DFT results

formula & space group & case & theory & remark & result \\
\hline
TiTa2Ge2 & P4/mbm & +2.25% shear strain between [001] and [100] & rMS-RPBEl & - & DOS within ~0.2 eV of EF 0.323 states/eV per atom \\
tetragonal Ca1 O4 W1 & I4₁/a & biaxial ε∥ = +3%, (100) plane & LMBJ & doubtful & hole conductivity effective mass (directional harmonic mean) 2.788 m_0 \\
tetragonal Al1 Cr1 F6 & P4/mmm & P4/mmm ordered phase, 33% dissimilar pairs & LDA+U & - & largest local spin magnetic moment μ_spin 2.745 μB \\
rhombohedral Al1 Ga4 In2 Sb7 & R3m & - & PET-MAD-S 1.6 (machine-learned potential) & - & volume 30.7 Å^3/atom \\
InAl3SbAs3 & Pmm2 & - & BEEF-vdW & - & CBM effective mass 0.07 m_0 \\
tetragonal Bi2 Mn3 O2 Sr2 & I4/mmm & FM spin arrangement & DFT (PBEsol) & - & calculated E_gap 0.00 eV \\
orthorhombic As1 Cr1 Mg2 O6 & Cmcm & - & PBE+U & - & lattice constant a 8.057 Å; b lattice parameter 12.49 Å; c lattice constant 5.386 Å \\
monoclinic Ba1 Cd2 K2 S4 & C2/m & - & PBEsol+D3(BJ) & doubtful & hole conductivity effective mass (directional harmonic mean) 1.147 m_0 \\
Ti3Rh2In3 & P-62m & - & SevenNet-0 (machine-learned potential) & - & E_f -0.50 eV/atom \\
Cu6Fe2SnS8 & P-4m2 & - & DFT (PBEsol) & not the ground state & DOS within ~0.4 eV of EF 0.460 states/eV per atom; near-EF spin polarization 21.66 %; largest local spin magnetic moment μ_spin 2.169 μB \\
hexagonal Ga1 Mn1 O3 & P6₃/mmc & - & SCAN+rVV10 & - & magnetic moment per atom 0.80 μB per atom \\
trigonal Al2 Ge1 O6 Zn1 & P3̄m1 & - & DFT (LDA) & doubtful: it includes the strain energy of another functional's geometry & E_f -2.44 eV/atom \\
tetragonal Ge1 Te2 & P4₁2₁2 & - & hybrid DFT (HSE06) & - & density ρ 5.156 g/cc; average nearest-neighbor distance 2.579 Å; lattice constant a 6.674 Å; c lattice constant 9.483 Å; average distance from the Te site to its 2 nearest neighbors 2.602 Å \\
tetragonal As1 O4 Yb1 & I4₁/amd & ε_[001] = +1.5%, uniaxial & DFT (PBEsol) & doubtful & hole conductivity effective mass (directional harmonic mean) 2.739 m_0 \\
TaNb2Mo4 & R3m & - & hybrid DFT (HSE06) & - & volume 16.9 Å^3/atom \\
trigonal As1 Ga6 P2 Sb3 & P3m1 & biaxial ε∥ = +1%, (0001) plane & hybrid DFT (HSE06) & - & volume 25.2 Å^3/atom \\